Computed values

| compound | symmetry | theory | formation energy per atom [eV/atom] |
|---|---|---|---|
| Mg6PdGa2 | P-62m | GGA-PBEsol | -0.3 |